Calculated properties

HSE06 hybrid DFT gives a C_O center in monoclinic HfO2 (on the O site with 4 Hf neighbours at a mean 2.20 Å, net spin 0 μB at charge 0 and 1 μB at charge -1) (remark: one charge is never the lowest (negative U)) a transition level above valence band (0/-1) of 2.88 eV and a transition level below conduction band (0/-1) of 2.84 eV.

r2SCAN on HSE06 geometries gives a Ge_i center in diamond cubic Si (No. 227) (charge +1, spin 1/2, about C3v symmetry, nucleus: Si with 4 Si at 2.36 Å, 6.75 Å from the atom with the most spin) (remark: this charge is never the stable one; probably depends on the cell's size; the isotropic part lacks core polarization) an isotropic ²⁹Si hyperfine coupling a of -12.7 MHz and an axial ²⁹Si hyperfine coupling b (A∥ = a + 2b) of -0.40 MHz.

HSE06 (partly with r2SCAN force constants) + T-matrix and Boltzmann transport gives an As_Zn center in ZnInGaO4 (No. 160) (ordered model, charge +1, no free-carrier scattering, 1e20 defects/cm³, averaged over directions) (remark: the same calculation in r2SCAN missed its lab check on dopants that give free carriers; the defect's scattering is probably a little low; the real, disordered material conducts heat much less well) a lattice thermal conductivity at 300 K (with only the defect's force-constant change) of 16.8 W/(m K).

rev-vdW-DF2//r2SCAN+rVV10 gives the reaction O-H* + SiMe3(OMe) → O-SiMe3* + MeOH (first ligand exchange) on OH-terminated α-Al2O3(0001) with a bridging-OH coverage of 15.3 per nm² (1.37 nm² cell) (remark: r2SCAN+rVV10 missed its lab check on barriers) an activation barrier (from the adsorbed state) of 1.51 eV, a transition-state energy (relative to the separated reactants) of 0.85 eV, a reverse barrier (from an intermediate) of 0.16 eV and an overall barrier (largest rise from any state to a later one, desorption included) of 2.15 eV.